Calculated properties

Zr6CoPt2 (#38); DFT (r2SCAN); field gradient Vzz (Co) 5.60 ×10²¹ V/m²; field gradient's asymmetry (Co) 0.86; quadrupole coupling size (Co) 56.9 MHz; highest NQR line (Co) 11.2 MHz
La5AgTi2O7S5 (#62); DFT (r2SCAN); r2SCAN gap without the coupling 1.90 eV; vs experiment: band gap = 2.2 eV
Tl2YNpSe4 (#10); r²SCAN+rVV10; volume 29.3 Å³ per atom
Rb3Y3USe8 (#166); r²SCAN+rVV10; nearest neighbours (U–Se) 2.86 Å; nearest neighbours (Y–Se) 2.87 Å; nearest neighbours (Rb–Se) 3.42 Å
C5H11NNiO7S (P21); hybrid DFT (HSE06); computed least direct gap 4.95 eV
MnTh2N4 (#139); DFT (r2SCAN); mean Bader basin volume (Mn) 6.9 Å³; mean Bader basin volume (Th) 17.6 Å³; mean Bader basin volume (N) 12.2 Å³
Fe2OsBr8 (C2/m); r²SCAN+U+rVV10; magnetisation 0.22 T
CoPt2Al4 (#166); DFT (r2SCAN); sizes of spin moments (with spin-orbit coupling, Co) 0.90 μB
CsNpTe2 (#166); r²SCAN+rVV10; magnetic moment 1.00 μB per atom
Rb2P3 (#69); r²SCAN+rVV10; electron density of states mass 0.73 m_e; effective density of conduction states at 300 K 1.6e+19 per cm³; distance to the next conduction band 0.38 eV; hole mass 0.86 m_e; hole density of states mass 0.89 m_e; effective density of valence states at 300 K 2.1e+19 per cm³
C10H15N5O4 (#4); r²SCAN+rVV10; volume 8.2 Å³ per atom
Sc3PtAu2 (P4/mmm); DFT (r2SCAN); states at the Fermi level 0.57 per eV per atom